HfMn₂Pt₉ (P3̄m1, trigonal)
functional: r²SCAN
total magnetic moment per atom: 0.8 Bohr magnetons per atom

YSc2Rh3Ni6 (C2/m)
functional: r2SCAN+rVV10
total magnetic moment per atom: 0.3 Bohr magnetons per atom

Ba₂MnTeO₆ (Fm3̄m, cubic)
functional: SCAN
remark: not the ground state
total magnetic moment per atom: 0.5 Bohr magnetons per atom

MnBeZn₂O₄ (I4̄2m, tetragonal), lattice fixed to that of MgBeZn₂O₄
functional: r2SCAN+rVV10
total magnetic moment per atom: 0.6 Bohr magnetons per atom